Computed values

tetragonal HfO4Si (I41/amd, #141), Si-site P neighboring interstitial H, charge state 0 by r2SCAN meta-GGA -> q_Bader(O) averaged over 3 atoms 1.7 Å from the defect center -1.43 e, Bader charge on a single O atom at 2.4 Å from the defect centre -1.43 e, Bader charge on a single O atom at 2.6 Å from the defect centre -1.47 e, Bader charge on a single Si atom at 2.7 Å from the defect centre 3.18 e, Bader charge on a single Hf atom at 2.8 Å from the defect centre 2.73 e, q_Bader(O) averaged over 2 atoms 2.8 Å from the defect center -1.48 e
amorphous InGaZnO4 (cooled at 3 K/ps), O atom (bonded to 1 In, 1 Ga and 1 Zn at 1.83 to 2.14 Å), defect-free, quenched sample 6 by HSE06 on r2SCAN geometries (remark: such values missed their lab check; a learned potential made the glass) -> ¹⁷O C_Q 4.27 MHz
Si0.5Ge0.5(100), with OH on each dimer's Si and H on its Ge, on alternate sides of the row, band of the Ge-H stretch of GeH bonded to three Si (one mode per cell) at the reacting site after the step O-H* + HfCl4 → O-HfCl3* + HCl, 1.2 nm² cell by r2SCAN+rVV10 (remark: one random arrangement of the alloy; the product may have lower forms) -> wave number (harmonic) 2081 cm^-1, 0→1 transition wavenumber (Morse oscillator estimate) 2001 cm^-1, ν̃_harm with H replaced by ²H 1482 cm^-1
amorphous In-Ga-Zn-O (In:Ga:Zn = 3:1:2), O atom (bonded to 1 In, 1 Ga and 1 Zn; 2.51 Å from the defect) at interstitial H (charge +1; as a hydroxyl; nearest metals Zn at 2.4 Å, Zn at 2.5 Å, Zn at 2.7 Å, Zn at 2.8 Å and Ga at 3.1 Å) by r2SCAN meta-GGA (remark: such values missed their lab check; a learned potential made the glass) -> ¹⁷O C_Q 4.84 MHz, electric-field-gradient (EFG) asymmetry η 0.14